Simulation summary

TASK gives Cd8S6TeSe (Pm, #6) a median of the optical transition energies of 7.002 eV. TASK gives Si4Ge3Sn (Cmm2, #35) a median of the optical transition energies of 4.302 eV. r2SCAN predicts that stannite Cu2ZnGeS4 (I-42m, #121) (uniaxial strain ∥ [001]: +3%) has a median of the optical transition energies of 5.070 eV, an energy relative to the unstrained structure of 3.143 meV per atom and a σ_uniaxial (tensile > 0) of 1.965 GPa. TASK gives ZnO2 (zinc oxide) (Pa-3, #205) a median of the optical transition energies of 11.37 eV. r2SCAN gives RbAgSiCl6 (P312) (at 4 GPa) a median of the optical transition energies of 10.16 eV. Hartree-Fock gives SbAlO3 (R3m, #160) a median of the optical transition energies of 15.89 eV. PBEsol gives PbHfSe3 (Amm2) a median of the optical transition energies of 2.756 eV. r2SCAN predicts that Cs2AlGaC4O12 (P-1, #2) (uniaxial strain ∥ [100]: -1%) has a median of the optical transition energies of 13.19 eV, an energy relative to the unstrained structure of 0.625 meV per atom and a σ_uniaxial (tensile > 0) of -1.301 GPa. PBEsol gives Ca4TeSF4 (Cmmm, #65) (uniaxial strain ∥ [010]: +1.2%) a median of the optical transition energies of 5.660 eV, an energy relative to the unstrained structure of 0.650 meV per atom and a σ_uniaxial (tensile > 0) of 1.211 GPa. HSE06+BSE gives AlAsSiS (P3m1, #156) (biaxial ε∥ = +0.5%, (0001) plane) a median of the optical transition energies of 4.753 eV. r2SCAN predicts that InGa6P4Sb3 (Cm, #8) (uniaxial strain ∥ [010]: +1%) has a median of the optical transition energies of 3.805 eV, an energy relative to the unstrained structure of 0.733 meV per atom and a σ_uniaxial (tensile > 0) of 1.039 GPa. mTASK predicts that SbOCl (P4/nmm, #129) has a median of the optical transition energies of 7.141 eV. LAK predicts that α-PbO2-type SnO2 (Pbcn, #60) (uniaxial strain ∥ [001]: -1.2%) has a median of the optical transition energies of 10.28 eV. r2SCAN gives MgBi2O6 (P42/mnm) (-1% biaxial strain in the (001) plane) a median of the optical transition energies of 4.888 eV, an energy relative to the unstrained structure of 2.047 meV per atom and an avg. in-plane stress (+ = tension) of -2.286 GPa. rev-vdW-DF2 predicts that Lu2S3 (lutetium sulfide) (Pnma, #62) has a median of the optical transition energies of 5.240 eV. PBEsol gives SrCrO4 (Pnma) (on the lattice of BaCrO4) a median of the optical transition energies of 6.042 eV. r2SCAN predicts that WO3 (tungsten oxide) (P6322, #182) (keeping the TeO3 lattice) has a median of the optical transition energies of 4.660 eV. r2SCAN gives Rb2NaCoH6 (rubidium sodium cobalt hydride) (P-3m1, #164) (applied [0001]–[1-100] shear of +2.4%) a median of the optical transition energies of 6.837 eV, an energy relative to the unstrained structure of 0.149 meV per atom and a shear stress of 0.111 GPa. PBEsol predicts that LiAlW2O8 (P-3m1) has a median of the optical transition energies of 7.939 eV. PBEsol gives KAgPtF6 (potassium silver platinum fluoride) (P312, #149) (biaxial ε∥ = +2%, (0001) plane) a median of the optical transition energies of 6.883 eV, an energy relative to the unstrained structure of 2.536 meV per atom and an avg. in-plane stress (+ = tension) of 1.239 GPa. r2SCAN gives Mg4ZnHgAs4 (magnesium zinc mercury arsenide) (P3m1, #156) (uniaxial strain ∥ [0001]: -3%) a median of the optical transition energies of 3.588 eV, an energy relative to the unstrained structure of 5.840 meV per atom and a σ_uniaxial (tensile > 0) of -2.951 GPa. MS1 predicts that LaHfSbO6 (P312, #149) (ε_biax = +1% in the (11-20) plane, all other strains zero) has a median of the optical transition energies of 8.965 eV, an energy relative to the unstrained structure of 2.236 meV per atom and an avg. in-plane stress (+ = tension) of 2.833 GPa. r2SCAN predicts that SrSnO3 (strontium tin oxide) (Imma, #74) (biaxial ε∥ = -1%, (100) plane) has a median of the optical transition energies of 9.679 eV, an energy relative to the unstrained structure of 3.147 meV per atom and an avg. in-plane stress (+ = tension) of -3.535 GPa. r2SCAN predicts that BeNa2GeS4 (I-4, #82) has a median of the optical transition energies of 6.907 eV. revTPSS predicts that ScIn6GaN8 (P3m1) has a median of the optical transition energies of 4.116 eV. rev-vdW-DF2 gives InGaCl6 (indium gallium chloride) (C2, #5) a median of the optical transition energies of 8.192 eV. HSEsol predicts that CuAlS2 (copper aluminum sulfide) (Pmn21, #31) has a median of the optical transition energies of 6.983 eV. optPBE-vdW gives rhombohedral S (biaxial ε∥ = -2.25%, (11-20) plane) a median of the optical transition energies of 5.234 eV, an energy relative to the unstrained structure of 2.008 meV per atom and an avg. in-plane stress (+ = tension) of -0.537 GPa. r2SCAN gives zinc-blende MgSe (F-43m, #216) (ε_biax = +3% in the (001) plane, all other strains zero) a median of the optical transition energies of 6.613 eV, an energy relative to the unstrained structure of 14.76 meV per atom and an avg. in-plane stress (+ = tension) of 2.871 GPa. PBEsol gives K2CaPbI6 (potassium calcium lead iodide) (Fm-3m, #225) a median of the optical transition energies of 5.207 eV. r2SCAN predicts that SbGaO2Se (P4mm) (+0.75% biaxial strain in the (001) plane) has a median of the optical transition energies of 4.758 eV. r2SCAN+D3(BJ) predicts that GaCl3 (gallium chloride) (P-1, #2) (2 GPa) has a median of the optical transition energies of 9.854 eV.